{"formula": "C18H14O2Se2", "sg": "P-1", "xc": "HSE06+D3", "mass per unit volume [g cm⁻³]": 1.765, "⟨d_NN⟩ [Å]": 1.172, "unit-cell edge length a [Å]": 3.948, "unit-cell edge length b [Å]": 10.09, "c [Å]": 10.89, "average Se-site bond length (2 nearest neighbors) [Å]": 1.863}
{"formula": "Nb7C2N5", "sg": "Immm", "case": "Immm order with 43% unlike pairs", "xc": "r²SCAN", "mass per unit volume [g cm⁻³]": 8.099, "⟨d_NN⟩ [Å]": 2.190, "unit-cell edge length a [Å]": 3.123, "unit-cell edge length b [Å]": 4.398, "c [Å]": 22.23}
{"formula": "CrTi5ZrN7", "sg": "R3m", "xc": "PBEsol", "mass per unit volume [g cm⁻³]": 5.993, "⟨d_NN⟩ [Å]": 2.105, "unit-cell edge length a [Å]": 3.012, "c [Å]": 50.86, "average Zr-site bond length (6 nearest neighbors) [Å]": 2.226}
{"formula": "TlTeS", "sg": "P2_1/c", "xc": "r²SCAN", "mass per unit volume [g cm⁻³]": 6.798, "⟨d_NN⟩ [Å]": 2.668, "unit-cell edge length a [Å]": 7.259, "unit-cell edge length b [Å]": 5.846, "c [Å]": 8.385, "conventional unit cell angle β [deg]": 91.12}